Compound, Case, Theory, Remark, Distance of closest approach (at 1 eV) [Å], Distance of closest approach (at 3 eV) [Å], Distance of closest approach (at 10 eV) [Å], Distance of closest approach (at 30 eV) [Å], Distance of closest approach (at 100 eV) [Å], Distance of closest approach (at 300 eV) [Å]
an isolated pair of neutral Al and Te atoms, "lowest electronic state found, head-on collision, by centre-of-mass energy", scalar-relativistic MP2, not checked against measurements, 1.823, 1.745, 1.576, 1.334, 1.030, 0.790